alpha-quartz SiO2 (P3221), interstitial Pd, in the lowest form on its migration path by DFT-HSE06 (remark: a rival form or path lies close; not checked against measurements) => relaxation volume at charge +1, Fermi level at the top of the valence band 14.4 Å³, relaxation volume at charge +1, Fermi level at the bottom of the conduction band 31.3 Å³
antipolar orthorhombic Pbca HfO2 with a calcium cation fraction of 3.12% and a compensating oxygen-vacancy concentration of 1.56% of O sites, polar-phase (001) in-plane lattice, ε∥ = 0%, this phase in its lowest-energy epitaxial orientation, single quasirandom Hf31CaO63 supercell by r²SCAN+rVV10 => volume/cation 33.24 Å³, mean biaxial stress (tension positive) 1.7 GPa
S solute at an asymmetric (10 -6 -4 1)/(8 -6 -2 -9) boundary (θ = 70°) in HCP Ru, lowest configuration found in the search, areal density 1.99 solute atoms/nm² by DFT-r2SCAN (remark: the solute changed the boundary's structure) => minimum S-Ru internuclear distance 2.17 Å, average Bader charge of the sulfur solutes -0.56 e, mean volume of the Voronoi polyhedra centred on solute sulfur atoms 13.0 Å³
amorphous InGaO_x (In/Ga = 3/1), In atom (bonded to 6 O; 2.21 Å from the defect) at an O vacancy (charge +2; the missing O was bonded to 2 In and 2 Ga; nearest metals In at 2.2 Å, Ga at 2.4 Å, In at 2.5 Å, Ga at 2.6 Å and Ga at 3.4 Å) by LAK on r²SCAN geometries (remark: such values missed their lab check, which had only other elements; a learned potential made the glass; includes a lasting rearrangement of the glass) => indium-115 quadrupolar coupling C_Q -175 MHz
the gas-phase reaction NbBr → Nb + Br by a collision-limit estimate on PBE0-D3(BJ) (remark: not checked against measurements; spin-orbit coupling is treated only roughly) => log10 k∞ (s⁻¹), upper bound, 200 °C -26.1, log10 k∞ (s⁻¹), upper bound, 300 °C -19.0, log10 k∞ (s⁻¹), upper bound, 400 °C -14.1
amorphous indium gallium zinc oxide with an atomic ratio of In:Ga:Zn = 2:1:1, In atom (bonded to 5 O; 3.88 Å from the defect) at an O vacancy (charge +2; the missing O was bonded to 1 In, 1 Ga and 2 Zn; nearest metals Zn at 1.9 Å, In at 2.4 Å, Zn at 2.8 Å, Ga at 2.8 Å and Ga at 3.6 Å) by LAK on r²SCAN geometries (remark: such values missed their lab check, which had only other elements; a learned potential made the glass; includes a lasting rearrangement of the glass) => indium-115 quadrupolar coupling C_Q -268 MHz
gallium nitride, N_i, charge +1, spin 1, about Cs symmetry, nucleus: Ga with 4 N at 1.92 to 1.95 Å, 4.58 Å from the atom with the most spin, mean of 2 alike by DD-PBE0 on HSE06 geometries (remark: the isotropic part lacks core polarization) => isotropic hf interaction constant a of ⁶⁹Ga 6.96 MHz, ⁶⁹Ga anisotropic hyperfine parameter b (A∥ = a + 2b) 0.92 MHz
2×1-reconstructed Si(100) with both atoms of each dimer terminated by one H apiece, reaction Si-H* + Hf(NEtMe)4 → Si-NEtMe* + HfH(NEtMe)3 (Hf(NEtMe)4 = tetrakis(ethylmethylamido)hafnium), simulation cell cross-section 1.18 nm² by rev-vdW-DF2//r²SCAN+rVV10 (remark: not checked against measurements) => E(adsorbed products) − E(separated reactants) -0.39 eV, overall energy change of reaction from isolated reactants to isolated products 0.37 eV, by-product desorption energy 0.76 eV
the aqueous equilibrium [HfCl(OH)5]²⁻ + Cl⁻ + H⁺ ⇌ [HfCl2(OH)4]²⁻ + H2O by ωB97M-V/SMD//B3LYP-D4 with 12 explicit outer waters (remark: not checked against measurements, and ωB97M-V/SMD's mean absolute error on binding constants is 1.8 log units) => log K value for the reaction at 25 °C 2.4, standard free energy of reaction (ΔG°_r, 25 °C) -13.9 kJ/mol
low-density amorphous InGaZnO4 (5.24 g/cm³), Zn atom (neighbours O at 1.85, 1.86 and 2.00 Å; nearest metal Ga at 2.72 Å; 4.1 Å from the defect) at an O vacancy (charge +1; the missing O was bonded to 1 In, 1 Ga and 1 Zn; nearest metals In at 1.8 Å, Zn at 2.1 Å, Ga at 2.8 Å, In at 3.0 Å and Ga at 3.3 Å) by DFT-r2SCAN (remark: not checked against measurements; a learned potential made the glass; the isotropic part lacks core polarization; this form is never the stable one in HSE06) => ⁶⁷Zn isotropic hyperfine parameter A_iso 23.9 MHz, smallest-magnitude principal value of the ⁶⁷Zn hyperfine tensor 23.4 MHz, intermediate-magnitude ⁶⁷Zn A-tensor principal component 23.5 MHz, largest-magnitude ⁶⁷Zn A-tensor principal component 24.9 MHz
fcc-Rh bicrystal with interstitial O at the asymmetric Σ27 (1 -4 1)/(-11 -4 5) interface, 35.4° misorientation, stability rank 2 (of 146 sites, from the most stable down) by ML interatomic potential, 1.09 solute atoms per nm² of area by LAK + Landauer transport (remark: the same calculation in r2SCAN missed its lab check on pure metals' clean boundaries) => solute-induced increase in specific grain boundary resistance 0.028 fΩ m², areal resistance 0.460 fΩ m², mean probability of electron backscattering into the (1 -4 1) grain for incidence from that grain 52.5 %, mean probability of electron backscattering into the (-11 -4 5) grain for incidence from that grain 52.0 %, ballistic Landauer conductance per unit area 1.135 ×10¹⁵ S/m²
SnTaS2 (P63/mmc), r2SCAN structure by PBEsol + Boltzmann transport with a constant mean free path (remark: the same calculation in r2SCAN missed its lab check; may not be converged; so anisotropic that a polycrystal's value can lie far from the mean) => ordinary low-field Hall coefficient RH for B ∥ a at 295 K (negative for electrons) 8.79 ×10⁻¹⁰ m³/C, RH (ordinary, B → 0, B ∥ c, T = 295 K, negative if electron-like) 4.45 ×10⁻¹⁰ m³/C, directional mean of the ordinary Hall coefficient for ωcτ ≪ 1 at 295 K (RH < 0 for electrons) 7.34 ×10⁻¹⁰ m³/C
AlZr (Cmcm, orthorhombic), 0.2 at% Zr above stoichiometry by r²SCAN + transition-state theory with r²SCAN vibrations (remark: this method missed its lab check on diffusion in compounds; a lower path may exist) => Ea of the formula-unit net-transport diffusivity (not tracer) at 300 °C, ∥ b 4.22 eV, common logarithm of the b-axis net-transport diffusivity (not the tracer value) of whole formula units in cm²/s at 100 °C -58.6, common logarithm of the b-axis net-transport diffusivity (not the tracer value) of whole formula units in cm²/s at 300 °C -38.7, common logarithm of the b-axis net-transport diffusivity (not the tracer value) of whole formula units in cm²/s at 400 °C -33.2, D0 for net transport of whole formula units (not tracer), ∥ b 0.02 cm²/s, b-axis activation volume for net diffusive transport of whole formula units (not tracer diffusion) 0.11 atomic volumes
the gas-phase dissociative ionization e⁻ + IrCp(PMe3) → Ir(PMe3) + Cp⁺ + 2 e⁻ by PBE0-D3(BJ)//ωB97X-D3(BJ) (remark: not checked against measurements) => 0 K thermochemical threshold energy 11.43 eV
clean Ge(001)-2×1, reaction BH3(g) → BH2* + H* (dissociative adsorption; BH2 goes to the Ge atom and H to the Si atom) at the two atoms of one dimer (bare Ge and bare Si), 2.56 nm² cell by r²SCAN+rVV10 => TS distance between the B and Ge atoms that become bonded 2.01 Å, TS distance between the H and Si atoms that become bonded 1.52 Å, R(B-H) in the transition-state geometry, bond broken 2.00 Å, minimum possible magnitude of the imaginary frequency at the saddle point 262 cm⁻¹
SiF2I⁻ formation by electron attachment to gas-phase SiF3I with loss of a neutral fluorine atom by CCSD(T)//ωB97X-D3(BJ) (remark: not checked against measurements) => 0 K thermochemical threshold energy 3.92 eV